Calculated properties

Formula & Space group & Case & Method & Remark & Formation energy [eV per atom] \\
\hline
TaIrGe & P-43m & - & r2SCAN meta-GGA & - & -0.40 \\
PdGeSe4 & P2/m & two-dimensional (2D) nanosheet, thickness 1 layer & PET-MAD-S 1.6 (machine-learned potential) & doubtful: it includes the strain energy of another functional's geometry & -0.20 \\
ordered SrS0.25Te0.625Se0.125 & Immm & - & r2SCAN meta-GGA & - & -2.13 \\
SrPb4SeS4 & Imm2 & - & r2SCAN meta-GGA & - & -1.03 \\
ordered ZnSnP0.5Sb0.5Bi & P1 & - & r2SCAN meta-GGA & doubtful: it includes the strain energy of another functional's geometry & -0.05 \\
TaPdNiTe3 & P21/m & two-dimensional (2D) nanosheet, thickness 1 layer & N12 & doubtful: it includes the strain energy of another functional's geometry & -0.47 \\
HfTa4Ir5 & P4/mmm & - & r2SCAN meta-GGA & - & -0.68 \\
W3Mo2S7Se3 & Cm & sheet, 1 layer & PET-OMat-S (machine-learned potential) & doubtful: it includes the strain energy of another functional's geometry & -0.78 \\
Mg4Sc5Rh & P4/mmm & - & r2SCAN+rVV10 & - & -0.24 \\
La2Y2SnGeO & Cmcm & - & DFT (PBEsol) & - & -1.47 \\
Bi3InSb2Te9 & Cm & - & r2SCAN+D3(BJ) & - & -0.24 \\
Sn2ZnO3 & Pmmn & - & SOGGA & doubtful: it includes the strain energy of another functional's geometry & -1.21 \\